CH2CC adsorbed on the Si-terminated Mo5Si3(110) surface by rev-vdW-DF2 -> shortest adsorbate-to-substrate C–Si bond distance 1.79 Å, shortest adsorbate-to-substrate C–Mo bond distance 2.16 Å, longest intra-adsorbate C-C bond length 1.40 Å, intra-adsorbate C–H bond length 1.09 Å
aqueous cleavage of the In-O bond of [In(OH)3-OSi(OH)3]⁻ (a cluster model of a silicate of In) by acid hydrolysis with H3O⁺, 3 further explicit waters, etchant at 1 mol/L, hydrolysis by ωB97M-V/SMD//B3LYP-D4 (remark: this method missed its lab check; includes the metal's uptake of water; the metal may hold too few waters; forms with a further bridge, which can be much lower, were left out) -> complexation free energy at 25 °C (reactant complex minus separated reactants) -50.0 kJ mol⁻¹, free energy barrier to In–O bond breaking measured from the isolated reactants at 25 °C -11.1 kJ mol⁻¹, Gibbs free energy of the product complex relative to the separated reactants at 25 °C -35.8 kJ mol⁻¹
CoSi (space group P2_13), free-standing (100) nanofilm (thickness 0.44 nm), 8 atomic layers, both faces Co/Si-terminated and cut 0.87 Å above the next Co/Si layer by PBEsol on rescaled r2SCAN geometries (remark: the relaxation wasn't fully converged; functionals differ widely on its moments) -> density of states at the Fermi level 0.456 states/(eV atom)
gaseous BHFCl, name: chlorofluoroborane by ωB97M-V//ωB97X-D3(BJ) -> Cl 3p contribution to the hole orbital after ionisation without geometry relaxation 82 %, H 1s contribution to the hole orbital after ionisation without geometry relaxation 11 %, √⟨r²⟩ of the orbital emptied upon vertical ionization 1.4 Å
polar orthorhombic (Pca21) HfO2 with Yb on 6.25% of the cation sites and compensating vacancies on 1.56% of the O sites, stress-free, one quasi-random Hf30Yb2O63 cell, single domain, axis 1 the long one and 3 along the polarization as counted from fluorite by PBEsol (remark: not checked against measurements) -> 33 component of the piezoelectric strain tensor d -1.9 pm/V, 31 component of the piezoelectric strain tensor d -2.1 pm/V, 32 component of the piezoelectric strain tensor d -2.0 pm/V, 15 component of the piezoelectric strain tensor d -2.2 pm/V, 24 component of the piezoelectric strain tensor d 7.6 pm/V, d33,f (clamped film, along c) -3.23 pm/V
an isolated pair of neutral Ne and Cs atoms, lowest electronic state found, relative to the separate atoms by scalar-relativistic MP2 (remark: not checked against measurements) -> E_int at R = 0.6 Å 624.5 eV, E_int at R = 0.7 Å 390.1 eV, E_int at R = 0.8 Å 242.8 eV, E_int at R = 0.9 Å 150.8 eV, E_int at R = 1 Å 95.66 eV, E_int at R = 1.1 Å 62.78 eV
splitting of a free SnH3F molecule into neutral SnH2F and H fragments by ωB97M-V//ωB97X-D3(BJ) (remark: not checked against measurements) -> ΔE_diss(0 K) 3.17 eV
the aqueous conversion of [Co(HO2)(O2)(H2O)4] (octahedral, quintet, ligand bound by 2 O, protonated at O) to [Co(HO2)(O2)(H2O)3] (octahedral, singlet, ligand bound by 3 O, protonated at O), balanced by liquid water; ligand, in any protonation state: peroxide by PBE0-D3(BJ)/SMD//B3LYP-D4 with no outer waters (remark: not checked against measurements; a ligand is largely a radical, so the oxidation state is only formal) -> Gibbs energy change under standard-state conditions at 25 °C 78.0 kJ mol⁻¹
freestanding ZrO2 membrane with (110) faces and 8 cation layers, derived from the monoclinic P21/c polymorph, with 3 × (O replaced by 2 F) on each face per 39 Å² cell by one-shot HSE06 on r2SCAN+rVV10 orbitals and geometries (remark: not checked against measurements; the k-mesh can miss a band edge) -> ionisation energy I (mean of top and bottom faces) 10.53 eV, EA (average of both surfaces) 4.96 eV, calculated energy gap (counting any surface states) 5.56 eV
surface reaction CH3CH2I(ads) → CH2CH2I(ads) + H(ads) on Ru(0001) precovered with 1.9 ethylcyclopentadienyl groups per nm², 1.59 nm² cell by RPBE//rev-vdW-DF2 (remark: any barrier to entering the layer is left out; the saddle is mainly another motion than the bond's breaking; a reactant or product has no intact minimum; further bonds break past the saddle) -> apparent activation energy relative to the gas-phase reactant 0.03 eV
wurtzite GaN (space group P63mc), interstitial Ca, in the lowest form on its migration path by HSE06 (remark: not checked against measurements) -> ΔV_rel (q = +2, EF = EV) 19.5 Å3, V_rel (q = +2, EF = CBM) 31.7 Å3
bixbyite In2O3, O–O complex (O_{i}–O_{i}), charge +1, spin 1/2, about C1 symmetry, nucleus: In with 6 O at 2.08 to 2.23 Å, 3.13 Å from the atom with the most spin by HSE06 (remark: the isotropic part lacks core polarization) -> ¹¹⁵In isotropic hyperfine constant -24.2 MHz, anisotropic ¹¹⁵In hyperfine interaction constant b (A∥ = a + 2b) 1.61 MHz
InAl7N8 (space group Cm), Pb-for-In substitution (PbIn), an ordered alloy by r2SCAN with HSE06 band edges (remark: this method missed its lab check) -> most positive stable charge state 1 e, lower end of the stable charge-state range -1 e
alpha-quartz SiO2 (space group P3221), B on Si's site next to N on O's site, charge 0, spin 1, about C1 symmetry by PBEsol on HSE06 geometries (remark: the ground state is unsure; HSE06, which gave the structure, may spread the hole too far) -> integrated spin density summed over all B sites -0.01 electrons, integrated spin density summed over all N sites 1.59 electrons, integrated spin density summed over all O sites 0.39 electrons, integrated spin density summed over all Si sites 0.03 electrons
gaseous AuCl(PMe3) by PBE0-D3(BJ) -> electric dipole moment 9.11 D, HOMO energy, E_HOMO -7.03 eV, calculated HOMO–LUMO gap 6.41 eV, zero point energy 304.8 kJ mol⁻¹, standard molar entropy S°_m(298 K) 409 J/(mol K), strongest IR band position (harmonic) 978 cm^-1
gas-phase reaction [LaH3]2 → 2 LaH3 by ωB97M-V//PBE0-D3(BJ) (remark: not checked against measurements) -> ΔH_diss at 298 K 292.5 kJ mol⁻¹, free energy change ΔG for the reaction at 298 K, 1 bar 237 kJ mol⁻¹, free energy change ΔG for the reaction at 500 K, 1 bar 200 kJ mol⁻¹, free energy change ΔG for the reaction at 700 K, 1 bar 163 kJ mol⁻¹